## Hg2Sb2Se5S, atomically thin sheet
PET-OMat-S (machine-learned potential) results
mixing energy relative to isostructural HgSbS3 and HgSbSe3 sheets: 0.249 meV per atom